Crystal	Case	Method	Remark	¹⁷⁷Hf isotropic hyperfine parameter a<sub>iso</sub> [MHz]	Dipolar ¹⁷⁷Hf hyperfine coupling constant T (A∥ = a<sub>iso</sub> + 2T) [MHz]
baddeleyite-type hafnia	technetium at the hafnium position, charge -1, spin 1, about C1 symmetry, nucleus: Hf with 7 O at 2.04 to 2.24 Å, 3.15 Å from the atom with the most spin	DD-PBE0 on HSE06 geometries	hardly checked against measurements for such a metal; the isotropic part lacks core polarization	9.96	-0.27